According to r2SCAN+rVV10, rock-salt ScSe (space group Fm-3m) has a ρ_calc of 5.11 g/cc, an atomisation energy per atom of 5.29 eV/atom and a density of states at the Fermi energy of 0.585 per eV per atom.

According to r²SCAN, triclinic Sr₂Sc₂B₄O₁₁ (space group P1̄, #2) has a ρ_calc of 3.65 g/cc, a decomposition energy (negative if stable) of 0 meV per atom and an atomisation energy per atom of 6.73 eV/atom.

According to r²SCAN, orthorhombic CoMn₂Ge (space group Imm2, #44) has a ρ_calc of 7.65 g/cc, a decomposition energy (negative if stable) of 92 meV per atom, an atomisation energy per atom of 3.90 eV/atom and a density of states at the Fermi energy of 0.56 per eV per atom.

At the r2SCAN+U+rVV10 level, monoclinic CaCo₄Te₄O₁₂Cl₂ (space group C2/c, #15) shows a ρ_calc of 4.88 g/cc and a decomposition energy (negative if stable) of 2 meV per atom.